DFT results

r²SCAN predicts that 2H-SiC (started as wurtzite) (remark: doubtful: it includes the strain energy of another functional's geometry) has an energy relative to the P63mc (form 1) structure of 3.64 meV/atom.
MACE-MPA-0 (machine-learned potential) predicts that 4H-ZnS (started as P63mc (form 2)) has an energy relative to the P63mc (form 1) structure of 1.83 meV/atom.